Simulation summary

Calculations on a Si atom (bonded to 3 Si at 2.34 to 2.36 Å and 1 Ge at 2.40 Å; 2.0 Å into the Si0.5Ge0.5 from the interface) in a stack of SiO2 on Si0.5Ge0.5(001) strained to Si with HSE06 ΔSCF (remark: atoms' shifts narrowly missed their lab check; one small model of the interface; the alloy is an ordered stand-in; the frozen core made Si's shifts 12% too large in test molecules) yield a Si 2p core-electron binding energy shift (ΔCEBE), with the Si0.5Ge0.5 interior average set to zero of -0.12 eV.